According to SCAN+rVV10, SSe$_7$TaW$_3$ in P3m1, No. 156 (remark: doubtful: it includes the strain energy of another functional's geometry) has a formation enthalpy of -0.62 eV/atom.
At the HSE06 hybrid DFT level, AlAu$_4$Mg$_3$ in I4/mmm, No. 139 shows a formation enthalpy of -0.55 eV/atom.
At the GGA-PBEsol level, Li$_2$MgS$_4$Si in I$\bar{4}$, No. 82 (+2% (001) biaxial strain) shows a hole effective mass (harmonic mean over directions) of 1.205 mₑ, an energy relative to the unstrained structure of 1.557 meV atom⁻¹ and an average in-plane stress (σ$_{xx}$ + σ$_{yy}$)/2 (tensile > 0) of 0.645 GPa.
According to optPBE-vdW, Fe$_2$Ni$_2$Pt$_3$ in C2/m, No. 12 (remark: doubtful: it includes the strain energy of another functional's geometry) has a formation enthalpy of -0.10 eV/atom.
At the N12 level, Mg$_2$Pb$_3$S$_5$ in C2/m, No. 12 (same cell size and shape as Pb$_3$Cd$_2$S$_5$) shows a hole effective mass (harmonic mean over directions) of 0.313 mₑ.
According to MACE-MPA-0 (machine-learned potential), Ni$_3$PdSn$_3$ in Cm, No. 8 has a formation enthalpy of -0.21 eV/atom.
At the r2SCAN meta-GGA level, Al$_3$As$_6$Ga$_4$InSb$_2$ in Cm, No. 8 (-1.2% uniaxial deformation along [100]) shows an electron effective mass of 0.08 mₑ.
According to PET-OMat-S (machine-learned potential), C$_2$FeSc$_2$ in C2/m, No. 12 has a mean atomic volume of 13.1 A^3/atom.
According to DFT-LDA, NiAuAl4 in P3m1 (on the lattice of NiCuAl4) (remark: doubtful) has a density of electronic states g(E) within roughly 0.2 eV on either side of the Fermi level of 0.312 states/eV per atom.
According to HSE06 hybrid DFT, tetragonal CaO$_3$Ti in I4/mcm, No. 140 (+1.5% uniaxial deformation along [110]) has an average strain perpendicular to the loading direction of -0.295 %.
According to mBJ, Cs2ReF6 in P-3m1 has a highest spin magnetic moment among all atomic sites of 2.703 μB.
According to PBEsol+DMFT, Co2PtPd8 in C2/m (on the lattice of Co2PtNi8) has a largest persistent d-electron local moment in the paramagnet of 1.299 μB, a highest instantaneous on-site magnetic moment of the d electrons of 1.758 μB and a quasiparticle mass renormalisation of 2.189.